Computed values

Compound & Space group & Case & Theory & Density of states within about 0.4 eV of the Fermi energy [states/eV per atom] \\
\hline
tetragonal Ti5InBi2 & I4/mcm & - & DFT (r2SCAN) & 0.915 \\
tetragonal Rh5Ge7 & I4mm & Ge-site Si (site 1 of 3), 1 in 21 & hybrid DFT (HSE06) & 0.318 \\
Hf4S3Se3Te2 & P1 & neutral S vacancy (site 3 of 3), 24-atom cell & rev-vdW-DF2 & 0.332 \\
triclinic TiSnPt2Se8 & P-1 & Se-site Cl (site 4 of 4), 1 in 16 & HSE12s & 0.128 \\
tetragonal TaRhCo2 & P4/mmm & - & DFT (r2SCAN) & 0.773 \\
MgPt2Ga & P4/mmm & Ag substituting for Pt, 1 in 16 & HSEsol & 0.215 \\
rhombohedral HfTiN2 & R3m & neutral Hf antisite on the Ti site, 28-atom cell & r²SCAN+SOC & 0.352 \\
hexagonal Ba2Ag3HgGa6 & P-6m2 & - & HSE12s & 0.329 \\
rhombohedral Y5N & R-3m & N-site P, 1 in 4 & DFT-PBEsol & 1.131 \\
orthorhombic Ti3AgCu4 & Pmm2 & neutral missing Ti atom (next to 2 Ag, 7 Cu and 3 Ti), 32-atom cell & v2-sregTM & 0.844 \\
cubic MgIr2In & Fm-3m & neutral Mg antisite on the In site, 32-atom cell & vdW-DF-C09 & 0.447 \\
tetragonal LaPdNiSb2 & P4/nmm & neutral missing Pd atom, 30-atom cell & DFT (r2SCAN) & 0.436 \\
tetragonal Cr2B & - & Cr-site Mn, 1 in 16 & DFT-PBEsol & 0.829 \\
rhombohedral PdNi3GeSi3 & R3 & Pd-site Zn, 1 in 4 & DFT (r2SCAN) & 0.397 \\
ThOsSi3 & I4mm & Ge substituting for Si (5-fold site), 6.67% Ge & DFT (r2SCAN) & 0.335 \\
V6WGe & Pm-3 & - & r²SCAN+rVV10 & 0.847 \\